First-principles data

Task: estimate the LAK on r2SCAN geometries result for an O atom (bonded to 1 In, 1 Ga and 2 Zn; to 1 In, 1 Ga and 1 Zn without the defect; 3.75 Å from the defect) at interstitial H (charge +1; as a hydroxyl; nearest metals Zn at 2.2 Å, Zn at 2.4 Å, In at 2.5 Å, Ga at 2.7 Å and Ga at 2.8 Å) in InGaZnO4 (amorphous) (remark: such values missed their lab check; a learned potential made the glass).
Answer: C_Q(¹⁷O) -2.79 MHz

Task: estimate the ωB97M-V//r2SCAN+rVV10 result for the reaction O-H* + RuCpEt(CO)2 → O-Ru(C5H5)(CO)2* + C2H6 (RuCpEt(CO)2 = dicarbonyl(cyclopentadienyl)(ethyl)ruthenium) at a full inhibitor layer of bis(dimethylamino)dimethylsilane (bound by SiMe2(NMe2)2 + H* → SiC4H12N* + C2H7N; 0.7 per nm²) on methylated amorphous SiO2 with 2.8 × 10¹⁴ Si-CH3/cm² and 1.4 × 10¹⁴ OH/cm² (SiOCH model) (1.45 nm² supercell) (remark: not checked against measurements; an unconfirmed saddle; one patch of a glass that a learned potential made; the slab may have a lower form).
Answer: transition-state level, with the zero of energy at the separated reactants 1.51 eV, transition-state energy relative to the adsorbed state 2.26 eV and ΔE‡ shift of the TS level by the inhibitor (inhibited − uninhibited, best site on each) 0.78 eV